Computed values

| Compound | Symmetry | System | Method | Result | lab value |
|---|---|---|---|---|---|
| Ba2InO3Br | P4/nmm | - | evGW0@r²SCAN | calculated smallest direct gap 4.133 eV | - |
| chalcopyrite silver indium sulfide | - | ε_biax = -4.5% in the (001) plane, all other strains zero | AM05 | calculated smallest direct gap 0.526 eV | unstrained AgInS2 (chalcopyrite, I-42d): band gap 1.9 eV |
| tetragonal In2CuAgTe4 | I-42m, #121 | (001) biaxial strain, ε = +2% | HSE | calculated smallest direct gap 0.586 eV; energy relative to the unstrained cell 4.054 meV/atom; mean in-plane stress, positive in tension 0.990 GPa | - |
| zircon-type yttrium orthovanadate | - | - | RS-DDH | calculated smallest direct gap 5.056 eV | optical gap 4.0 eV (approximate absorption edge) |
| Ba4SrTe5 | R-3m | +3.6% uniaxial strain along [0001] | DFT-LDA | calculated smallest direct gap 1.879 eV | - |
| rhombohedral Al4Ga3P6As | R3m, #160 | lattice parameters set to Ga3Al4P6Sb values | BEEF-vdW | calculated smallest direct gap 1.507 eV | - |
| Be4IrGa | F-43m | - | GGA-PBEsol | calculated smallest direct gap 0.528 eV | - |
| trigonal Mg2SrPAs | P3m1, #156 | - | r²SCAN | calculated smallest direct gap 2.486 eV | - |
| tetragonal ZnCaGeS4 | I-4, #82 | - | r²SCAN | calculated smallest direct gap 2.339 eV | - |
| La6MoO12 | R-3 | +0.75% biaxial strain in the (10-10) plane | HSEsol | calculated smallest direct gap 3.733 eV | - |
| wurtzite-derived Mg2PN3 | - | ε_biax = +2% in the (100) plane, all other strains zero | HSE | calculated smallest direct gap 5.655 eV | - |
| Na2ZnGeS3Te | Cm | on the lattice of Ag2ZnGeS3Te | HSE | calculated smallest direct gap 2.088 eV | - |